DFT results

When KNa4Ag3F12 (No. 204) is calculated with r2SCAN, the mean spins with what they induce (Ag) is 0.66 μB.

We ran r2SCAN+U on KMoO(PO4)Cl (No. 129) and found that its mean spins with what they induce (Mo) is 1 μB.

We ran r2SCAN on Ag2(PF6)F2 (No. 164) and found that its mean spins with what they induce (Ag) is 0.49 μB.

When Co2FePaO6 (No. 146) is calculated with r2SCAN, the mean spins with what they induce (Fe) is 4.87 μB.

We ran r2SCAN on Sr2FeNbO6 (No. 14) and found that its mean spins with what they induce (Fe) is 4.94 μB.

We ran r2SCAN+U on RaCo2F6 (No. 162) and found that its mean spins with what they induce (Co) is 3 μB.

We ran r2SCAN on Sc4MnAl3 (No. 47) and found that its mean spins with what they induce (Mn) is 2.78 μB.

When V6AlP (No. 200) is calculated with r2SCAN, the mean spins with what they induce (V) is 0.21 μB.

We ran r2SCAN on TaCo2Cu (No. 139) and found that its mean spins with what they induce (Co) is 1 μB.

We ran r2SCAN+U on Gd2MgCoO6 (No. 148) and found that its mean spins with what they induce (Gd) is 7 μB and its mean spins with what they induce (Co) is 1 μB.

We ran r2SCAN+U on Ba2CuMoO6 (No. 139) and found that its mean spins with what they induce (Cu) is 1 μB.

We ran r2SCAN on KLi6PtO6 (No. 166) and found that its mean spins with what they induce (Pt) is 1 μB.

We ran r2SCAN+U on Cs2VO(P2O7) (No. 62) and found that its mean spins with what they induce (V) is 1 μB.

When CuFeCrO4 (P4122) is calculated with r2SCAN, the mean spins with what they induce (Cu) is 0.84 μB, the mean spins with what they induce (Fe) is 4.59 μB and the mean spins with what they induce (Cr) is 2.76 μB.

We ran r2SCAN on SrMnGa2Ge (P4/mmm) and found that its mean spins with what they induce (Mn) is 2.05 μB.

We ran r2SCAN on CaCo(PO4)2 (No. 12) and found that its mean spins with what they induce (Co) is 2.99 μB.

We ran r2SCAN on Ba2MnO3 (No. 15) and found that its mean spins with what they induce (Mn) is 4.82 μB.

We ran r2SCAN+U on K2Ni(CO3)2 (No. 166) and found that its mean spins with what they induce (Ni) is 2 μB.

We ran r2SCAN+rVV10 on CsK2PdO2 (No. 58) and found that its mean spins with what they induce (Pd) is 1 μB.

We ran r2SCAN+U on LiFeP2O7 (No. 4) and found that its mean spins with what they induce (Fe) is 5 μB.

When Tc2Cl8F (No. 12) is calculated with r2SCAN, the mean spins with what they induce (Tc) is 2.47 μB.

When Hf6MnSi2 (No. 189) is calculated with r2SCAN, the mean spins with what they induce (Mn) is 2.48 μB.

We ran r2SCAN+U on Cs4CaMn3F12 (No. 229) and found that its mean spins with what they induce (Mn) is 5 μB.

We ran r2SCAN+U+rVV10 on TlCdFeCl5 (No. 15) and found that its mean spins with what they induce (Fe) is 4 μB.